Computed values

Within PBE, GaAl2AsSb2 (space group P3m1) (+2% biaxial strain in the (11-20) plane) is found to have a lattice constant a of 4.341 Å, a lattice constant c of 10.71 Å, a density of 4.267 g/cm³, a mean distance to the nearest neighbour of 2.607 Å, a shortest distance from Ga to its first shell of neighbours of 2.666 Å and a longest distance from Ga to its first shell of neighbours of 2.719 Å.
O4RhSr2 (space group I4/mmm) was studied in PBEsol, where its energy of formation equals -2.09 eV per atom.
Within PBE, C5Hf2Si3 (space group R3m) (+3% (0001) biaxial strain) is found to have a strain normal to the (0001) plane of -1.677 %.
Within PBE+D3(BJ), ordered W0.25Mo0.75S2 (space group Imm2) (under biaxial strain of -2.25% in the (010) plane, other dimensions fixed) is found to have a mean distance to the nearest neighbour of 2.385 Å, a shortest distance from W to its first shell of neighbours of 2.386 Å and a longest distance from W to its first shell of neighbours of 2.390 Å.